Ag1 S2 Sc1 in C2/m by r2SCAN → ⟨q_Bader⟩(Ag) 0.44 e, ⟨q_Bader⟩(Sc) 1.87 e, ⟨q_Bader⟩(S) -1.15 e
LiHBrCl in Cm by r2SCAN+rVV10 → ⟨q_Bader⟩(Li) 0.90 e, ⟨q_Bader⟩(H) 0.37 e, ⟨q_Bader⟩(Br) -0.82 e, ⟨q_Bader⟩(Cl) -0.45 e
Co1 Ni1 Sn1 Ti1 in F-43m by r2SCAN → ⟨q_Bader⟩(Ti) 1.34 e, ⟨q_Bader⟩(Co) -0.59 e, ⟨q_Bader⟩(Ni) -0.71 e, ⟨q_Bader⟩(Sn) -0.04 e
Zr4Si3Sb5 in P-4m2 by r2SCAN → ⟨q_Bader⟩(Zr) 1.45 e, ⟨q_Bader⟩(Si) -0.63 e, ⟨q_Bader⟩(Sb) -0.78 e
Ir1 La7 Rh4 in Cm by r2SCAN → ⟨q_Bader⟩(La) 1.24 e, ⟨q_Bader⟩(Rh) -1.70 e, ⟨q_Bader⟩(Ir) -1.86 e
Cu1 Si1 Y2 in Amm2 by r2SCAN → ⟨q_Bader⟩(Y) 1.60 e, ⟨q_Bader⟩(Cu) -1.43 e, ⟨q_Bader⟩(Si) -1.77 e
Al6 Ga5 in C2/m by r2SCAN → ⟨q_Bader⟩(Ga) -0.65 e, ⟨q_Bader⟩(Al) 0.54 e
Ni1 Pd3 in I4/mmm by r2SCAN → ⟨q_Bader⟩(Ni) 0.36 e, ⟨q_Bader⟩(Pd) -0.12 e
LaGa4Al2 in Immm by r2SCAN → ⟨q_Bader⟩(La) 1.34 e, ⟨q_Bader⟩(Ga) -0.91 e, ⟨q_Bader⟩(Al) 1.16 e
Fe3 Ni2 O24 P6 Sb1 in R3 by r2SCAN+U → ⟨q_Bader⟩(Ni) 1.46 e, ⟨q_Bader⟩(Fe) 2.07 e, ⟨q_Bader⟩(Sb) 3.25 e, ⟨q_Bader⟩(P) 3.90 e, ⟨q_Bader⟩(O) -1.49 e
O5 P1 V1 in C2/m by r2SCAN+rVV10 → ⟨q_Bader⟩(V) 2.35 e, ⟨q_Bader⟩(P) 3.89 e, ⟨q_Bader⟩(O) -1.25 e
Au1 K5 O2 in Cmcm by r2SCAN+rVV10 → ⟨q_Bader⟩(K) 0.76 e, ⟨q_Bader⟩(Au) -0.87 e, ⟨q_Bader⟩(O) -1.47 e